Crystal  Symmetry  Case  Functional  Remark  Result
wurtzite AlN  P63mc  B on Al's site next to Be on Al's site, charge 0, spin 1/2, about C1 symmetry, nucleus: Al with 4 N at 1.87 to 1.95 Å, 1.95 Å from the atom with the most spin  PBEsol on HSE06 geometries  -  e²qQ/h of ²⁷Al 5.02 MHz; spin-up minus spin-down electron count in the atom's Voronoi cell 0.001 electrons
theta-Al2O3  C2/m  Si on Al's site, charge 0, spin 1/2, on the Al site with 4 O at a mean 1.77 Å, about C1 symmetry, nucleus: Al with 6 O at 1.82 to 2.01 Å, 3.28 Å from the atom with the most spin  HSE06  this charge is never the stable one  e²qQ/h of ²⁷Al -5.15 MHz; electric field gradient asymmetry parameter 0.88; spin-up minus spin-down electron count in the atom's Voronoi cell 0.017 electrons; l = 0 projected spin population in the atom's PAW sphere 0.009 electrons; p-projected spin magnetization within the atom's PAW sphere 0.008 electrons; atomic d spin population ρd (PAW sphere) 0.003 electrons